{"compound": "orthorhombic MgInAlO4", "space_group": "No. 74", "method": "BLYP", "energy of formation [eV/atom]": -2.5}
{"compound": "wurtzite GaAs", "space_group": "P63mc", "system": "+1.5% uniaxial strain along [0001], other dimensions held", "method": "MACE-MPA-0+D3(BJ) (machine-learned potential)", "energy relative to the unstrained cell [meV/atom]": 2.497, "uniaxial stress, positive in tension [GPa]": 2.272}
{"compound": "orthorhombic In2SbCl", "space_group": "No. 31", "system": "+2% uniaxial strain along [010], other dimensions held", "method": "PET-OMat-S (machine-learned potential)", "remark": "without LO-TO splitting", "top optical phonon [cm-1]": 194}
{"compound": "monoclinic WMoO6", "space_group": "No. 4", "system": "+1.6% biaxial strain in the (001) plane", "method": "WC", "calculated band gap [eV]": 1.0}
{"compound": "tetragonal W4N3", "space_group": "No. 139", "method": "WC", "density of states within about 0.2 eV of the Fermi level [states/eV per atom]": 0.671}
{"compound": "KLi2AuO2", "space_group": "I4mm", "method": "SevenNet-0 (machine-learned potential)", "remark": "without LO-TO splitting", "top optical phonon [cm-1]": 617}
{"compound": "Pt4Bi7Sb", "space_group": "R3", "method": "SevenNet-l3i5 (machine-learned potential)", "elastic constant C44 [GPa]": 14.56}
{"compound": "rhombohedral Sn2CGe", "space_group": "No. 160", "method": "LDA", "energy of formation [eV/atom]": 0.7}
{"compound": "Si4CGe3", "space_group": "Pm", "system": "+3.6% uniaxial strain along [001]", "method": "HSE", "remark": "doubtful: the step to a band edge, which was taken from another method's bands, may not hold here", "calculated band gap [eV]": 0.0}
{"compound": "cubic SnSi7", "space_group": "No. 215", "system": "+1% biaxial strain in the (001) plane", "method": "MS2", "volume [Å³/atom]": 22}
{"compound": "orthorhombic Cs2PdBr3Cl", "space_group": "No. 38", "method": "optB88-vdW", "volume [Å³/atom]": 40}
{"compound": "wurtzite GaN", "space_group": "P63mc", "system": "+1% biaxial strain in the (0001) plane", "method": "GGA-PBEsol", "lattice constant a [Å]": 3.213, "lattice constant c [Å]": 5.159, "density [g/cm³]": 6.028, "mean distance to the nearest neighbour [Å]": 1.956, "shortest distance from Ga to its first shell of neighbours [Å]": 1.956, "longest distance from Ga to its first shell of neighbours [Å]": 1.957, "expt.": "unstrained GaN (wurtzite, P63mc): a = 3.189, c = 5.185 Å (298 K), density = 6.085 g/cm³"}
{"compound": "trigonal TiNbS3Se", "space_group": "No. 156", "method": "PBE+D3(BJ)", "density of states within about 0.2 eV of the Fermi level [states/eV per atom]": 0.505}
{"compound": "tetragonal YGaAl2N4", "space_group": "No. 111", "method": "GGA-PBEsol", "volume [Å³/atom]": 12}
{"compound": "tetragonal Sr3Hf2SnO9", "space_group": "No. 123", "method": "SevenNet-0 (machine-learned potential)", "energy of formation [eV/atom]": -3.0}
{"compound": "Bi3AsSe3Te3", "system": "nanosheet", "method": "GGA-PBE", "remark": "doubtful", "electron affinity [eV]": 4.8}
{"compound": "BaMnIrAs2", "space_group": "I-4m2", "method": "SevenNet-0 (machine-learned potential)", "lowest optical phonon at the zone centre (negative if imaginary) [cm⁻¹]": 55.20}
{"compound": "rhombohedral BaSrO2", "space_group": "No. 166", "method": "PET-MAD-S 1.6 (machine-learned potential)", "remark": "without LO-TO splitting", "top optical phonon [cm-1]": 417}
{"compound": "monoclinic Ge2CO6", "space_group": "No. 5", "system": "+3% shear strain between [010] and [100]", "method": "GGA-PBEsol", "mean electron mass [m_e]": 0.52}
{"compound": "cubic SrB6", "space_group": "No. 221", "method": "r²SCAN", "volume [Å³/atom]": 11}
{"compound": "hexagonal BaCuP", "space_group": "No. 194", "method": "r²SCAN", "density of states within about 0.2 eV of the Fermi level [states/eV per atom]": 0.092}
{"compound": "tetragonal La2YAl3O9", "space_group": "No. 123", "method": "GGA-PBE", "bulk modulus [GPa]": 194}
{"compound": "MgLu2S4 thiospinel", "system": "+2.4% biaxial strain in the (001) plane", "method": "GGA-PBEsol", "density [g/cm³]": 5.143, "mean distance to the nearest neighbour [Å]": 2.532, "shortest distance from Mg to its first shell of neighbours [Å]": 2.487, "longest distance from Mg to its first shell of neighbours [Å]": 2.487, "strain normal to the (001) plane [%]": -3.366}
{"compound": "orthorhombic AgCu3O2", "space_group": "No. 64", "system": "+1% biaxial strain in the (001) plane", "method": "r²SCAN+D3(BJ)", "calculated smallest direct gap [eV]": 0.732}